DFT results

Within r²SCAN+rVV10, Cl4IrNbO2 [Cm] is found to have a calculated least direct gap of 1.27 eV.